Calculated properties

Within r2SCAN meta-GGA, monoclinic RuMgLaSrO6 [Pc] is found to have a computed band gap of 1.47 eV. Within r2SCAN+U, orthorhombic Ti2AlO5 [Cmc21] is found to have a computed band gap of 0.78 eV.